Calculated properties

Task: estimate the MACE-MPA-0 (machine-learned potential) result for rhombohedral SiGe (No. 166) (-0.75% isotropic strain within the (0001) plane).
Answer: energy relative to the unstrained cell 1.403 meV/atom and mean in-plane stress, positive in tension -1.401 GPa

Task: estimate the r²SCAN result for Pb3CdTe4 (Imma) (-1.6% biaxial strain in the (100) plane).
Answer: energy relative to the unstrained cell 7.031 meV/atom and mean in-plane stress, positive in tension -2.128 GPa

Q: What does MACE-MPA-0 (machine-learned potential) give for Fe3O5 (Amm2) (+3% shear strain between [010] and [100]) (remark: doubtful)?
A: The energy relative to the unstrained cell is 2.668 meV/atom and the shear stress is 2.365 GPa.

Q: What does GGA-PBEsol give for sphalerite-type CdTe (+1% isotropic strain within the (110) plane)?
A: The energy relative to the unstrained cell is 1.219 meV/atom and the mean in-plane stress, positive in tension is 0.660 GPa.